DFT results

crystal & symmetry & method & remark & result \\
\hline
NiSr$_4$O$_6$ & R-3c & r2SCAN+U & - & gap slope with pressure 2.8 meV/GPa; calculated gap slope with log volume -0.29 eV; calculated least direct gap slope with log volume -0.29 eV; hydrostatic bulk modulus 102 GPa \\
NiY$_2$Sb$_4$ & P-4m2 & r2SCAN+rVV10 & metallic, and in good metals electrons carry most of the heat & bulk over shear modulus 1.99; longitudinal sound speed 4.32 km/s; transverse sound speed 2.37 km/s; mean sound speed 2.64 km/s; Debye temperature 270 K; minimum lattice thermal conductivity 0.60 W/(m K) \\
CoZr$_4$C$_2$ & Cmcm & r2SCAN & - & largest spin moment within a sphere 0.82 μB \\
LaBi2IO8 & Cmmm & r2SCAN & - & calculated least direct gap with spin-orbit coupling 1.60 eV \\
Na2InAcF8 & P2/m & r2SCAN & - & electron density of states mass 0.65 m_e; effective density of conduction states at 300 K 1.3e+19 per cm³; distance to the next conduction band 2.37 eV; hole mass 5.8 m_e; hole density of states mass 9.4 m_e; effective density of valence states at 300 K 7.2e+20 per cm³ \\
TiNbSn4 & I4/mcm & r2SCAN & - & mean interband ε2 from 800 to 2500 nm 39 \\
TaPdPt & Ama2 & r2SCAN & - & mean Bader charge (Ta) 1.71 e; mean Bader charge (Pd) -0.62 e; mean Bader charge (Pt) -1.09 e \\
CuIrSr$_3$ & Pmmn & r2SCAN & - & volume 30 Å³/atom \\